{"compound": "ordered Cd0.4Zn0.6S0.2Se0.8(100) surface", "space_group": "C2, monoclinic", "system": "4.6 Å film", "method": "HISS", "computed smallest direct gap [eV]": 2.669}
{"compound": "tetragonal GaAgS2(110) surface", "system": "8.0 Å film", "method": "HSE06@PBE", "computed smallest direct gap [eV]": 2.916, "measured": "bulk GaAgS2 (I-42d): band gap 2.73 eV (direct)"}
{"compound": "Rb2PtTe2", "space_group": "Immm", "method": "HISS+SOC", "computed smallest direct gap [eV]": 2.505}
{"compound": "Mg3N2", "space_group": "P63/mmc", "system": "(10-10) surface, 9.0 Å film", "method": "HSE12", "computed smallest direct gap [eV]": 1.554, "measured": "bulk Mg3N2 (anti-bixbyite, Ia-3): band gap 2.8 eV"}
{"compound": "SnPbSSe(10-10) surface", "space_group": "R-3m, rhombohedral", "system": "3.6 Å film", "method": "HSE06", "computed smallest direct gap [eV]": 1.463}
{"compound": "VAgK2S4(010) surface", "space_group": "Fddd, orthorhombic", "system": "9.6 Å film", "method": "PBEsol", "computed smallest direct gap [eV]": 0.644}
{"compound": "Ac2SiBr2", "space_group": "P-3m1, trigonal", "system": "atomically thin sheet, 2 layers", "method": "r2SCAN+D3(BJ)", "computed smallest direct gap [eV]": 0.689}
{"compound": "AgSbSe", "space_group": "Pnma, orthorhombic", "method": "HSE06", "computed smallest direct gap [eV]": 0.621, "hole mass (harmonic mean over directions) [m_e]": 0.172}